Calculated properties

According to LDA, NiSi2 on Si, type A, 1/3 P in plane 0, doped to 3 × 10²⁰ cm⁻³ has a Φ_Bn of 0.123 eV, a work of separation (WoS) of 2.69 J/m², a penetration of E_F into the bands of the slab of 0.00 eV and a log₁₀ ρ_c (p-type) of -8.76 Ω cm².